Calculated properties

Task: estimate the r2SCAN meta-GGA result for an ordered alloy with yttrium at a site fraction x = 1/16 on the copper sublattice of Cu in Fm-3m, cubic (neutral Cu15Y cell with Im-3m symmetry, [110] tension, lateral contraction and shears free to relax).
Answer: true stress at 1% elongation 0.96 GPa, true stress at 2.5% elongation 2.00 GPa, true stress at 3.8% elongation 2.57 GPa, true stress at 4.4% elongation 2.74 GPa, true stress at 5% elongation 2.83 GPa and true stress at 5.8% elongation 2.84 GPa

Q: What does transition-state theory on HSE06-D3(BJ)//r²SCAN+rVV10 give for the reaction O-H* + InCp → O-In* + CpH (first ligand exchange) on (0001) surface of α-Al2O3, hydroxylated with 15.3 bridging OH per nm² (computational cell spanning 1.37 nm^2) (remark: r2SCAN+rVV10 missed its lab check on barriers)?
A: The log10 k for the surface reaction of the adsorbed reactant (k in s⁻¹, 300 °C) is 2.1 and the log10 k for the surface reaction of the adsorbed reactant (k in s⁻¹, 400 °C) is 3.7.